Calculated properties

[r2SCAN+rVV10] isolated slab with 8 metal-atom layers built from bulk ferroelectric Pca21 HfO₂ in the (011) orientation, P ∥ c, 1 HCl(ads) per face, 37 Å² cell (remark: not checked against measurements; it may have no barrier to the lower form; sensitive to the arrangement of H; only metastable; the k-mesh can miss a band edge): ionization energy at the positive polar face = 5.90 eV, ionization potential of the negatively polarized surface = 8.23 eV, electron affinity E_vac − EC on the side with positive bound polarization charge = 3.10 eV, electron affinity of the negative polar surface = 5.42 eV, calculated VBM–CBM gap (counting any surface states) = 2.80 eV
[one-shot HSE06 on r2SCAN+rVV10 orbitals and geometries] a free-standing (-111) film of 5 cation layers cut from monoclinic (P21/c) ZrO2, in-plane lattice relaxed, with areas as cut, bare (remark: this method missed its lab check; the k-mesh can miss a band edge): average bulk-referenced IP of the two surfaces = 7.89 eV